Q: What does vdW-DF-cx give for the (10$\bar{1}$0) surface plane of In5 Ni1 Y3 (P$\bar{6}$2m) (19.1-Å-thick slab)?
A: The N(E) within ~0.2 eV of E$_F$ is 0.503 states/eV per atom.